Simulation summary

| compound | system | theory | remark | intrinsic-atomic-orbital (IAO) charge of Si (ground state) [e] |
|---|---|---|---|---|
| SiO2 film on the Si(110) substrate | Si atom (bonded to 4 Si at 2.34 to 2.35 Å; 2.6 Å from the defect's centre; 6.5 Å into the Si from the interface) at interstitial H (charge -1; 8.2 Å into the Si from the interface) in a stack | hybrid DFT (HSE06) | one small model of the interface | -0.01 |
| (001)-oriented monoclinic HfO2 on amorphous SiO2 | Si atom (bonded to 4 O at 1.57 to 1.83 Å; 3.2 Å from the defect's centre; 1.8 Å into the amorphous SiO2 from the interface) at an O vacancy (charge +2; 0.5 Å into the monoclinic HfO2 from the interface) in a stack | hybrid DFT (HSE06) | one small model of the interface; atoms move off their sites | 1.78 |
| SiO2 on the polar faces of 4H-SiC | Si atom (bonded to 4 C at 1.84 to 1.87 Å; bonded to the added C; 3.5 Å into the 4H-SiC from the interface at the C face (000-1) of 4H-SiC) at interstitial C (charge +2; 5.3 Å into the 4H-SiC from the interface at the C face (000-1) of 4H-SiC) in a stack | hybrid DFT (HSE06) | one small model of the interface | 1.08 |
| HfO2-on-SiO2 dielectric stack on the (001) surface of silicon | Si atom (bonded to 1 H at 1.60 Å and 3 Si at 2.33 to 2.35 Å; bonded to the added H; 7.0 Å into the Si from the Si/SiO2 interface at the channel's lower face) at interstitial H (charge +1; 7.8 Å into the Si from the Si/SiO2 interface at the channel's lower face) in a stack | hybrid DFT (HSE06) | one small model of the interface | 0.22 |
| SiO2 on Si3N4 | Si atom (bonded to 3 N at 1.79 to 2.07 Å; 3.5 Å from the defect's centre; 6.2 Å into the amorphous Si3N4 from the interface) at an N vacancy (charge -3; 4.6 Å into the amorphous Si3N4 from the interface) in a stack | hybrid DFT (HSE06) | one small model of the interface; atoms move off their sites | 0.57 |
| SiO2-capped Si0.75Ge0.25(001) pseudomorphically strained to silicon | Si atom (bonded to 1 O at 1.67 Å and 2 Si at 2.39 to 2.40 Å; 1.4 Å from the defect's centre; 0.6 Å into the Si0.75Ge0.25 from the interface) at an O vacancy (charge 0; 0.2 Å into the Si0.75Ge0.25 from the interface) in a stack | hybrid DFT (HSE06) | one small model of the interface; the alloy is an ordered stand-in | 0.56 |